Simulation summary

Experiment gives Pd3Pb (Pm-3m) a = 4.02 Å (synthetic).
Task: estimate the SCAN result for cubic intermetallic Pd$_{3}$Pb (Pm$\bar{3}$m).
Answer: lattice constant a 4.058 Å